Crystal	Symmetry	Functional	Remark	Result
As4 Mg3 Sb2	Cm	r²SCAN+rVV10	-	energy of formation -0.41 eV per atom
Cr1 F7 V1	C2	r²SCAN+U+rVV10	-	net moment 0.00 μB per atom
O5 Sn2 V1	Cc	r²SCAN+U+rVV10	the magnetic order is undecided	largest atomic moment 2.08 μB; magnetisation 0.36 T; size of the spin polarisation at Fermi level 91 %; lead of parallel spins over the best other order 3 meV per magnetic atom
C7 Re10 W2	P-6m2	r2SCAN meta-GGA	-	net moment 0.00 μB per atom